Q: What does LAK give for a neutral N vacancy defect (Vac_N) (site 1 of 6) in triclinic InGa2Al3N6 [P1] (supercell size: 24 atoms) (remark: doubtful: the moment doesn't fit the electron count, so bands are partly filled on this k-mesh)?
A: The net spin moment of the cell is 0.500 μB and the largest spin moment on one atom is 0.165 μB.

Q: What does GGA-PBE give for a neutral Mg interstitial in h-MgO [P63/mmc] (32-atom cell) (remark: doubtful)?
A: The net spin moment of the cell is 0.295 μB and the largest spin moment on one atom is 0.004 μB.

Q: What does GGA-PBEsol give for substitutional Bi on the Ge site (Bi_Ge) in trigonal GeSi5 [P-3m1] (sublattice concentration 1/8) (remark: doubtful)?
A: The net spin moment of the cell is 0.320 μB and the largest spin moment on one atom is 0.007 μB.

Task: estimate the PBE+D3(BJ) result for substitutional Bi on the S site (Bi_S) (site 5 of 5) in trigonal Mo4S5Se3 [P3m1] (sublattice concentration 1/15) (remark: doubtful).
Answer: net spin moment of the cell 0.439 μB and largest spin moment on one atom 0.063 μB

Q: What does PBEsol+D3(BJ) give for substitutional Pb on the Ga site (Pb_Ga) (site 1 of 2) in trigonal In3Ga2AlP6 [P3m1] (sublattice concentration 1/6) (remark: doubtful)?
A: The net spin moment of the cell is 0.197 μB and the largest spin moment on one atom is 0.021 μB.

Q: What does r²SCAN give for substitutional Zn on the Sc site (Zn_Sc) (site 2 of 2) in tetragonal CdSc2S4 [I-4] (sublattice concentration 1/10)?
A: The net spin moment of the cell is 1 μB and the largest spin moment on one atom is 0.102 μB.

Task: estimate the LDA result for substitutional S on the N site (S_N) (site 1 of 2) in hexagonal BN (boron nitride) [P-6m2] (sublattice concentration 1/18) (remark: doubtful: the cell's symmetry or starting geometry may have kept it from a lower structure).
Answer: net spin moment of the cell 0.312 μB and largest spin moment on one atom 0.013 μB

Q: What does GGA-PBE give for neutral interstitial F (F_i) in tetragonal ZrGeO4 (zirconium germanate) [P4/nbm] (supercell size: 24 atoms) (remark: doubtful: the moment doesn't fit the electron count, so bands are partly filled on this k-mesh)?
A: The net spin moment of the cell is 0.875 μB and the largest spin moment on one atom is 0.071 μB.

Q: What does GGA-PBE give for a neutral Ga vacancy in GaAlO3 [R-3] (40-atom cell)?
A: The net spin moment of the cell is 3 μB and the largest spin moment on one atom is 0.443 μB.

Q: What does GGA-PBE give for substitutional Bi on the Sn site (Bi_Sn) in orthorhombic Sn2GeSiO8 [Cmmm] (sublattice concentration 1/4) (remark: doubtful)?
A: The net spin moment of the cell is 0.122 μB and the largest spin moment on one atom is 0.026 μB.

Task: estimate the HSEsol result for a neutral As vacancy defect (Vac_As) (site 4 of 6) in monoclinic AlB5As6 [Pm] (supercell size: 24 atoms) (remark: doubtful).
Answer: net spin moment of the cell 0.000 μB and largest spin moment on one atom 0.000 μB

Task: estimate the r2SCAN+rVV10 result for a neutral In self-interstitial (In_i) in monoclinic ScInSi2O7 [C2] (supercell size: 33 atoms).
Answer: net spin moment of the cell 1 μB and largest spin moment on one atom 0.075 μB

Q: What does GGA-PBE give for substitutional Sb on the Pb site (Sb_Pb) in triclinic PbTiO3 (lead titanium oxide) [P-1] (sublattice concentration 1/8) (remark: doubtful)?
A: The net spin moment of the cell is 0.332 μB and the largest spin moment on one atom is 0.066 μB.

Task: estimate the PBEsol+D3(BJ) result for B substituting for Si (site 2 of 2) in coesite (SiO2) [C2/c] (1 in 8).
Answer: net spin moment of the cell 1 μB and largest spin moment on one atom 0.222 μB

Task: estimate the GGA-PBEsol result for Mn substituting for Si (site 4 of 6) in Si6Ge5Sn [P3m1] (1 in 18).
Answer: net spin moment of the cell 3 μB and largest spin moment on one atom 3.011 μB

Q: What does GGA-PBEsol give for substitutional C on the N site (C_N) in tetragonal LiH2N (C doping level: 12.5%)?
A: The net spin moment of the cell is 1 μB.

Task: estimate the GGA-PBEsol result for C substituting for N in Ca2AuN [P21/m] (1 in 8) (remark: doubtful: the moment doesn't fit the electron count, so bands are partly filled on this k-mesh).
Answer: net spin moment of the cell 0.770 μB and largest spin moment on one atom 0.336 μB

Q: What does GGA-PBEsol give for Cu substituting for Mn in LiMnPO4 [I-4] (1 in 5) (remark: doubtful: the moment doesn't fit the electron count, so bands are partly filled on this k-mesh)?
A: The net spin moment of the cell is 19.49 μB and the largest spin moment on one atom is 3.835 μB.

Q: What does GGA-PBE give for substitutional Ni on the Mn site (Ni_Mn) in rutile manganese difluoride (sublattice concentration 1/8)?
A: The net spin moment of the cell is 3 μB and the largest spin moment on one atom is 4.886 μB.

Task: estimate the LDA result for a neutral Mg vacancy defect (Vac_Mg) in orthorhombic MgZnO2 [Pmn21] (supercell size: 32 atoms).
Answer: net spin moment of the cell 1.999 μB and largest spin moment on one atom 0.280 μB

Task: estimate the r²SCAN result for substitutional Zn on the Ga site (Zn_Ga) (site 2 of 2) in trigonal YGa2N3 [P3m1] (sublattice concentration 1/8).
Answer: net spin moment of the cell 1 μB and largest spin moment on one atom 0.184 μB

Task: estimate the mBJ result for substitutional Sn on the Al site (Sn_Al) (site 1 of 4) in rhombohedral Al4PAs3 [R3m] (+3% (0001) biaxial strain ({111} of the parent cubic lattice), 1 out of 16 replaced) (remark: doubtful: the moment doesn't fit the electron count, so bands are partly filled on this k-mesh).
Answer: net spin moment of the cell 0.756 μB and largest spin moment on one atom 0.132 μB

Q: What does r2SCAN+rVV10 give for a neutral Sc vacancy in ScInN2 [C2/m] (32-atom cell) (remark: doubtful)?
A: The net spin moment of the cell is 2.958 μB and the largest spin moment on one atom is 0.316 μB.

Task: estimate the GGA-PBE result for substitutional Sn on the P site (Sn_P) in cristobalite-like boron phosphate (sublattice concentration 1/5).
Answer: net spin moment of the cell 1 μB and largest spin moment on one atom 0.137 μB

Task: estimate the optB88-vdW result for substitutional vanadium on the W site in monoclinic WMoO6 [Pm] (sublattice concentration 1/4) (remark: doubtful).
Answer: net spin moment of the cell 0.333 μB and largest spin moment on one atom 0.034 μB

Q: What does HSEsol give for substitutional Ti on the Al site (Ti_Al) in hexagonal AlBNP [P-6m2] (with 25% titanium and +1.5% equibiaxial strain parallel to (0001) in the ordered crystal's frame) (remark: doubtful)?
A: The net spin moment of the cell is 0.222 μB and the largest spin moment on one atom is 0.034 μB.

Q: What does GGA-PBEsol give for a neutral As self-interstitial (As_i) in monoclinic In4AlP4As [Cm] (supercell size: 30 atoms) (remark: doubtful: the moment doesn't fit the electron count, so bands are partly filled on this k-mesh)?
A: The net spin moment of the cell is 0.501 μB and the largest spin moment on one atom is 0.090 μB.

Q: What does r²SCAN give for a neutral K vacancy defect (Vac_K) in tetragonal K2PdCl4 (potassium palladium(II) chloride) [P4/mmm] (supercell size: 28 atoms)?
A: The net spin moment of the cell is 0.999 μB and the largest spin moment on one atom is 0.141 μB.

Q: What does HSE give for substitutional Cl on the O site (Cl_O) (site 6 of 6) in tetragonal Ba2SrTi3O9 [P4mm] (Cl doping level: 11.1%) (remark: doubtful)?
A: The net spin moment of the cell is 0.998 μB and the largest spin moment on one atom is 0.452 μB.

Q: What does PBE+D3(BJ) give for a neutral Al vacancy defect (Vac_Al) in zinc blende aluminum arsenide [F-43m] (supercell size: 32 atoms) (remark: doubtful: the moment doesn't fit the electron count, so bands are partly filled on this k-mesh)?
A: The net spin moment of the cell is 1.723 μB and the largest spin moment on one atom is 0.120 μB.

Task: estimate the r2SCAN+D3(BJ)-ATM result for substitutional N on the O site (N_O) (site 1 of 4) in monoclinic CdZn6O7 [C2/m] (N doping level: 7.14%) (remark: doubtful: the moment doesn't fit the electron count, so bands are partly filled on this k-mesh).
Answer: net spin moment of the cell 0.510 μB and largest spin moment on one atom 0.162 μB

Task: estimate the HSE result for a neutral Cd vacancy defect (Vac_Cd) (site 1 of 6) in monoclinic Cd3SSe2 [Cm] (supercell size: 36 atoms) (remark: doubtful).
Answer: net spin moment of the cell 2 μB